Simulation summary

Formula  Case  Functional  Remark  Result
clean (11-20) surface of GaN  neutral Sn atom on Ga's site, 1.14 nm² cell  RPBE//r2SCAN+rVV10  r2SCAN+rVV10 missed its lab check; may include the trapping of the dopant's carrier  surface segregation energy from the fifth atomic layer (negative if favorable) -1.75 eV; E_seg from atomic layer 5 to atomic layer 2 (negative if favourable) -0.39 eV; third-atomic-layer segregation energy referenced to the fifth atomic layer (negative if exothermic) -0.21 eV; energy change on moving the substituent from the fifth atomic layer to the fourth (negative if favourable) 0.05 eV
clean GaN(11-20)  neutral Sb atom on N's site, 1.14 nm² cell  ωB97M-V//r2SCAN+rVV10  r2SCAN+rVV10 missed its lab check  surface segregation energy from the fifth atomic layer (negative if favorable) -5.96 eV; energy change on moving the substituent from the fifth atomic layer to the fourth (negative if favourable) -0.12 eV